Computed values

Crystal & Space group & System & Method & Calculated smallest direct gap [eV] \\
\hline
Na$_{3}$Sr$_{2}$CaSb$_{2}$Bi(010) surface & Amm2, No. 38 & 20.9 Å thick & HISS & 1.004 \\